hybrid DFT (HSE06) run on PdCu₂Sn₂(112̄0) slab (P6̄m2, hexagonal), 8.8 Å thick (remark: doubtful: it includes the strain energy of another functional's geometry) finished: surface energy = 0.80 J/m²